GGA-PBEsol gives zinc-blende GeC (F-43m) (-2.25% biaxial strain in the (110) plane) an electron band mass of 0.32 m_e.
GGA-PBEsol predicts that orthorhombic KY2CuS4 (#63) ((001) in-plane biaxial strain of -1%) has an electron band mass of 0.71 m_e.
r²SCAN predicts that monoclinic SnGe2Si2 (#8) (remark: doubtful) has an electron band mass of 0.16 m_e.
DFT-LDA predicts that orthorhombic TiSiO4 (#65) has an electron band mass of 0.82 m_e.
DFT-LDA predicts that Sb2CO5 (Imm2) (at 1.5 GPa) has an electron band mass of 0.53 m_e.
GGA-PBEsol gives orthorhombic SrCaC2O6 (#26) ((001) in-plane biaxial strain of +2.25%) an electron band mass of 1.13 m_e.
PBE+D3(BJ) gives hexagonal Ga2SeS (#186) (+1.5% (0001) biaxial strain, out-of-plane dimension fixed) an electron band mass of 0.15 m_e.
GGA-PBEsol predicts that ZrO2 (Pca21) (-3% biaxial strain in the (001) plane) has an electron band mass of 1.05 m_e.
GGA-PBE gives monoclinic SiGe3O8 (#5) ((010) in-plane biaxial strain of -1.6%) an electron band mass of 0.52 m_e.
GGA-PBE gives orthorhombic BaSrZr2O6 (#65) an electron band mass of 0.53 m_e.
r²SCAN predicts that InYAlN3 (P21) has an electron band mass of 0.39 m_e.
GGA-PBEsol predicts that orthorhombic MgCd3Te4 (#38) has an electron band mass of 0.08 m_e.